We ran r2SCAN + spin-orbit coupling on p-type conduction in La2SiO5 in C2/c (remark: The holes are so heavy that they may hop rather than move in bands, which the calculation assumes) and found that its maximum power factor divided by relaxation time at 300 K is 6.5 ×10¹⁰ W/(m K² s), its maximum power factor divided by relaxation time at 600 K is 8.0 ×10¹⁰ W/(m K² s) and its maximum power factor divided by relaxation time at 900 K is 8.5 ×10¹⁰ W/(m K² s).
When negative charge carriers (e⁻) in ordered Ba0.8Sr0.2SnO3 in P4/mmm is calculated with HSE06 + spin-orbit coupling, the maximum power factor divided by relaxation time at 300 K is 1.9 ×10¹⁰ W/(m K² s), the maximum power factor divided by relaxation time at 600 K is 5.0 ×10¹⁰ W/(m K² s) and the maximum power factor divided by relaxation time at 900 K is 8.2 ×10¹⁰ W/(m K² s).
When negative charge carriers (e⁻) in ordered Hg0.8Zn0.2Te in R3m is calculated with r2SCAN + spin-orbit coupling (remark: The undoped crystal's own electrons and holes change the coefficient by 10 μV/K or more up to 10¹⁸ per cm³ at 300 K, up to 10¹⁹ at 600 K and up to 10¹⁹ at 900 K, and the second set's often at heavier doping and lower temperature too. Those values hang on the overlap, and on giving electrons and holes the same relaxation time. r2SCAN can close a real gap), the maximum power factor divided by relaxation time at 300 K is 0.86 ×10¹⁰ W/(m K² s) and the maximum power factor divided by relaxation time at 600 K is 2.3 ×10¹⁰ W/(m K² s).
We ran HSE06 + spin-orbit coupling on p-type conduction in WSe2 in P-6m2 and found that its maximum power factor divided by relaxation time at 300 K is 11 ×10¹⁰ W/(m K² s), its maximum power factor divided by relaxation time at 600 K is 25 ×10¹⁰ W/(m K² s) and its maximum power factor divided by relaxation time at 900 K is 38 ×10¹⁰ W/(m K² s).
We ran HSE06 + spin-orbit coupling on holes in Sr2Zn2Sb2O in P63/mmc and found that its maximum power factor divided by relaxation time at 900 K with a Seebeck coefficient magnitude of at least 100 μV/K is 13 ×10¹⁰ W/(m K² s).
We ran HSE06 + spin-orbit coupling on p-type conduction in Sr4OF6 in P42/nmc (remark: The holes are so heavy that they may hop rather than move in bands, which the calculation assumes) and found that its maximum power factor divided by relaxation time at 300 K is 2.2 ×10¹⁰ W/(m K² s), its maximum power factor divided by relaxation time at 600 K is 1.2 ×10¹⁰ W/(m K² s) and its maximum power factor divided by relaxation time at 900 K is 0.82 ×10¹⁰ W/(m K² s).
When holes in Ba2TiO4 in P21/c is calculated with r2SCAN + spin-orbit coupling, the maximum power factor divided by relaxation time at 300 K is 6.0 ×10¹⁰ W/(m K² s), the maximum power factor divided by relaxation time at 600 K is 8.6 ×10¹⁰ W/(m K² s) and the maximum power factor divided by relaxation time at 900 K is 9.4 ×10¹⁰ W/(m K² s).
We ran HSE06 + spin-orbit coupling on negative charge carriers (e⁻) in Sr3(BO3)As in P63/mmc and found that its maximum power factor divided by relaxation time at 600 K with a Seebeck coefficient magnitude of at least 100 μV/K is 13 ×10¹⁰ W/(m K² s).
When negative charge carriers (e⁻) in CuAuSe4 in P21/m is calculated with r2SCAN + spin-orbit coupling (remark: The undoped crystal's own electrons and holes change the coefficient by 10 μV/K or more up to 10¹⁸ per cm³ at 300 K, up to 10¹⁹ at 600 K and up to 10²⁰ at 900 K, and the second set's often at heavier doping and lower temperature too. Those values hang on the gap, and on giving electrons and holes the same relaxation time. r2SCAN usually makes a gap too narrow. HSE06 gives these bands a gap of 0.52 eV), the maximum power factor divided by relaxation time at 300 K is 5.3 ×10¹⁰ W/(m K² s), the maximum power factor divided by relaxation time at 600 K is 16 ×10¹⁰ W/(m K² s) and the maximum power factor divided by relaxation time at 900 K is 27 ×10¹⁰ W/(m K² s).
We ran HSE06 + spin-orbit coupling on p-type conduction in CaAg2O4 in I41/a and found that its maximum power factor divided by relaxation time at 300 K is 18 ×10¹⁰ W/(m K² s), its maximum power factor divided by relaxation time at 600 K is 22 ×10¹⁰ W/(m K² s) and its maximum power factor divided by relaxation time at 900 K is 22 ×10¹⁰ W/(m K² s).
When p-type conduction in YScO3 in P63/mmc is calculated with HSE06 + spin-orbit coupling, the maximum power factor divided by relaxation time at 900 K is 72 ×10¹⁰ W/(m K² s).
When p-type conduction in α-quartz-type GaAsO4 in P3121 is calculated with r2SCAN + spin-orbit coupling (remark: The holes are so heavy that they may hop rather than move in bands, which the calculation assumes), the maximum power factor divided by relaxation time at 900 K is 11 ×10¹⁰ W/(m K² s).
When holes in BaCa2S3 in P-3m1 is calculated with HSE06 + spin-orbit coupling, the maximum power factor divided by relaxation time at 300 K is 8.6 ×10¹⁰ W/(m K² s), the maximum power factor divided by relaxation time at 600 K is 26 ×10¹⁰ W/(m K² s) and the maximum power factor divided by relaxation time at 900 K is 44 ×10¹⁰ W/(m K² s).
We ran r2SCAN + spin-orbit coupling on negative charge carriers (e⁻) in SrLa2WO7 in P21/c (remark: The electrons are so heavy that they may hop rather than move in bands, which the calculation assumes) and found that its maximum power factor divided by relaxation time at 300 K is 7.1 ×10¹⁰ W/(m K² s), its maximum power factor divided by relaxation time at 600 K is 9.0 ×10¹⁰ W/(m K² s) and its maximum power factor divided by relaxation time at 900 K is 8.7 ×10¹⁰ W/(m K² s).
We ran HSE06 + spin-orbit coupling on negative charge carriers (e⁻) in Yb3PbO in Pm-3m and found that its maximum power factor divided by relaxation time at 300 K is 19 ×10¹⁰ W/(m K² s), its maximum power factor divided by relaxation time at 600 K is 28 ×10¹⁰ W/(m K² s) and its maximum power factor divided by relaxation time at 900 K is 28 ×10¹⁰ W/(m K² s).
When p-type conduction in Sc2Zr8O19 in P-4m2 is calculated with r2SCAN + spin-orbit coupling (remark: The holes are so heavy that they may hop rather than move in bands, which the calculation assumes), the maximum power factor divided by relaxation time at 300 K is 4.1 ×10¹⁰ W/(m K² s), the maximum power factor divided by relaxation time at 600 K is 11 ×10¹⁰ W/(m K² s) and the maximum power factor divided by relaxation time at 900 K is 19 ×10¹⁰ W/(m K² s).
We ran r2SCAN + spin-orbit coupling on negative charge carriers (e⁻) in Sr4Cu2O7 in P21/c (remark: The undoped crystal's own electrons and holes change the coefficient by 10 μV/K or more up to 10¹⁹ per cm³ at 900 K, and the second set's often at heavier doping and lower temperature too. Those values hang on the gap, and on giving electrons and holes the same relaxation time. r2SCAN usually makes a gap too narrow) and found that its maximum power factor divided by relaxation time at 300 K is 9.8 ×10¹⁰ W/(m K² s), its maximum power factor divided by relaxation time at 600 K is 10 ×10¹⁰ W/(m K² s) and its maximum power factor divided by relaxation time at 900 K is 8.5 ×10¹⁰ W/(m K² s).
We ran r2SCAN + spin-orbit coupling on negative charge carriers (e⁻) in LaSeF in P63/mmc and found that its maximum power factor divided by relaxation time at 900 K is 15 ×10¹⁰ W/(m K² s).
We ran r2SCAN + spin-orbit coupling on p-type conduction in alpha-Zn3V2O8 and found that its maximum power factor divided by relaxation time at 300 K with a Seebeck coefficient magnitude of at least 100 μV/K is 9.0 ×10¹⁰ W/(m K² s).
When p-type conduction in ScRhSi2 in Pnma is calculated with HSE06 + spin-orbit coupling, the maximum power factor divided by relaxation time at 600 K is 0.50 ×10¹⁰ W/(m K² s).
When electrons in Ge2Sb2Se5 in P-3m1 is calculated with r2SCAN + spin-orbit coupling (remark: The undoped crystal's own electrons and holes change the coefficient by 10 μV/K or more up to 10¹⁹ per cm³ at 600 K and up to 10¹⁹ at 900 K, and the second set's often at heavier doping and lower temperature too. Those values, of which some even have their sign reversed, hang on the gap, and on giving electrons and holes the same relaxation time. r2SCAN usually makes a gap too narrow. HSE06 gives these bands a gap of 0.38 eV), the maximum power factor divided by relaxation time at 600 K is 46 ×10¹⁰ W/(m K² s) and the maximum power factor divided by relaxation time at 900 K is 78 ×10¹⁰ W/(m K² s).
When negative charge carriers (e⁻) in WSeS in P-3m1 is calculated with r2SCAN + spin-orbit coupling (remark: The undoped crystal's own electrons and holes change the coefficient by 10 μV/K or more up to 10¹⁹ per cm³ at 900 K, and the second set's often at heavier doping and lower temperature too. Those values hang on the gap, and on giving electrons and holes the same relaxation time. r2SCAN usually makes a gap too narrow. HSE06 gives these bands a gap of 0.96 eV), the maximum power factor divided by relaxation time at 300 K is 8.5 ×10¹⁰ W/(m K² s), the maximum power factor divided by relaxation time at 600 K is 19 ×10¹⁰ W/(m K² s) and the maximum power factor divided by relaxation time at 900 K is 33 ×10¹⁰ W/(m K² s).
When negative charge carriers (e⁻) in Cs2KRh(CN)6 in P21/c is calculated with HSE06 + spin-orbit coupling (remark: The electrons are so heavy that they may hop rather than move in bands, which the calculation assumes), the maximum power factor divided by relaxation time at 300 K is 3.0 ×10¹⁰ W/(m K² s), the maximum power factor divided by relaxation time at 600 K is 2.1 ×10¹⁰ W/(m K² s) and the maximum power factor divided by relaxation time at 900 K is 1.7 ×10¹⁰ W/(m K² s).
When p-type conduction in CaSb2F12 in P-1 is calculated with r2SCAN + spin-orbit coupling (remark: The holes are so heavy that they may hop rather than move in bands, which the calculation assumes), the maximum power factor divided by relaxation time at 900 K is 3.7 ×10¹⁰ W/(m K² s).
We ran r2SCAN + spin-orbit coupling on negative charge carriers (e⁻) in TeSe4 in Cc (remark: The undoped crystal's own electrons and holes change the coefficient by 10 μV/K or more up to 10¹⁸ per cm³ at 600 K and up to 10¹⁹ at 900 K, and the second set's often at heavier doping and lower temperature too. Those values, of which some even have their sign reversed, hang on the gap, and on giving electrons and holes the same relaxation time. r2SCAN usually makes a gap too narrow. HSE06 gives these bands a gap of 1.09 eV) and found that its maximum power factor divided by relaxation time at 600 K is 21 ×10¹⁰ W/(m K² s) and its maximum power factor divided by relaxation time at 900 K is 25 ×10¹⁰ W/(m K² s).
When holes in SrCu2O4 in I41/a is calculated with HSE06 + spin-orbit coupling (remark: The holes are so heavy that they may hop rather than move in bands, which the calculation assumes), the maximum power factor divided by relaxation time at 300 K is 25 ×10¹⁰ W/(m K² s), the maximum power factor divided by relaxation time at 600 K is 27 ×10¹⁰ W/(m K² s) and the maximum power factor divided by relaxation time at 900 K is 26 ×10¹⁰ W/(m K² s).
We ran HSE06 + spin-orbit coupling on holes in AgRhS2 in P21/m and found that its maximum power factor divided by relaxation time at 300 K is 19 ×10¹⁰ W/(m K² s), its maximum power factor divided by relaxation time at 600 K is 41 ×10¹⁰ W/(m K² s) and its maximum power factor divided by relaxation time at 900 K is 57 ×10¹⁰ W/(m K² s).
We ran HSE06 + spin-orbit coupling on negative charge carriers (e⁻) in MgS in R3m and found that its maximum power factor divided by relaxation time at 600 K with a Seebeck coefficient magnitude of at least 100 μV/K is 5.9 ×10¹⁰ W/(m K² s).
When p-type conduction in Cs2Hg3Sn2S8 in P-1 is calculated with HSE06 + spin-orbit coupling, the maximum power factor divided by relaxation time at 600 K is 18 ×10¹⁰ W/(m K² s) and the maximum power factor divided by relaxation time at 900 K is 23 ×10¹⁰ W/(m K² s).
When electrons in SiC in P63mc is calculated with HSE06 + spin-orbit coupling, the maximum power factor divided by relaxation time at 300 K is 9.3 ×10¹⁰ W/(m K² s), the maximum power factor divided by relaxation time at 600 K is 28 ×10¹⁰ W/(m K² s) and the maximum power factor divided by relaxation time at 900 K is 49 ×10¹⁰ W/(m K² s).
We ran r2SCAN + spin-orbit coupling on negative charge carriers (e⁻) in WTe2 in P-6m2 (remark: The undoped crystal's own electrons and holes change the coefficient by 10 μV/K or more up to 10¹⁹ per cm³ at 900 K, and the second set's often at heavier doping and lower temperature too. Those values hang on the gap, and on giving electrons and holes the same relaxation time. r2SCAN usually makes a gap too narrow) and found that its maximum power factor divided by relaxation time at 300 K is 21 ×10¹⁰ W/(m K² s), its maximum power factor divided by relaxation time at 600 K is 50 ×10¹⁰ W/(m K² s) and its maximum power factor divided by relaxation time at 900 K is 70 ×10¹⁰ W/(m K² s).
When negative charge carriers (e⁻) in BaCl2·H2O in Pnma is calculated with HSE06 + spin-orbit coupling, the maximum power factor divided by relaxation time at 300 K is 3.1 ×10¹⁰ W/(m K² s), the maximum power factor divided by relaxation time at 600 K is 9.9 ×10¹⁰ W/(m K² s) and the maximum power factor divided by relaxation time at 900 K is 19 ×10¹⁰ W/(m K² s).